Simulation summary

MgZn2Se2S (Cmc21) was studied in DD-r²SCANH with spin-orbit coupling, where its bandgap difference (lowest direct − fundamental, DD-r2SCANH) equals 0.00 eV.